According to r²SCAN, an O atom (bonded to 1 In and 3 Ga; 3.37 Å from the defect) at an O vacancy holding one H (charge +1; as H on metal; the missing O was bonded to 3 In and 1 Ga; nearest metals In at 2.0 Å, In at 2.1 Å, Ga at 2.1 Å, In at 2.7 Å and Ga at 3.7 Å) in amorphous oxide of In and Ga in the atomic ratio 3:1 (remark: such values missed their lab check; a learned potential made the glass) has a nuclear quadrupole coupling constant C_Q of ¹⁷O of 3.16 MHz and an asymmetry parameter of the nuclear quadrupole interaction of 0.26.
At the HSE06 on r2SCAN geometries level, an O atom (bonded to 1 Ga and 2 Zn; 3.01 Å from the defect) at interstitial H (charge -1; as H on metal; nearest metals Zn at 1.6 Å, In at 1.9 Å, In at 2.8 Å, Ga at 3.1 Å and In at 3.4 Å) in amorphous 3:2:1 indium-gallium-zinc oxide (remark: such values missed their lab check; a learned potential made the glass; usually not the lowest form at this charge; includes a lasting rearrangement of the glass) shows a nuclear quadrupole coupling constant C_Q of ¹⁷O of 4.30 MHz.
At the ωB97X-D3(BJ) level, gaseous SiH2IN(C(CH3)(NCH(CH3)2))(CH(CH3)2) shows a molecular dipole moment of 7.72 D.
At the PBE0-D3(BJ)/SMD//B3LYP-D4 level, the aqueous cleavage of the Si-N bond of Si(NHSiH3)F2-NHSiH3 (a cluster model of silicon nitride) by H2F3⁻ (3 further explicit waters, etchant at 1 mol/L, associative path) (remark: this method missed its lab check; rough, as its top isn't a saddle; ωB97M-V's Si-N barriers are far below those from measured etch rates) shows a Gibbs free energy barrier at 25 °C (largest rise from the reactants or any preceding minimum) of 49.9 kJ mol⁻¹ and a log₁₀(k$_{TST}$/s⁻¹) per bond (25 °C, [etchant] = 1 M) of 4.1.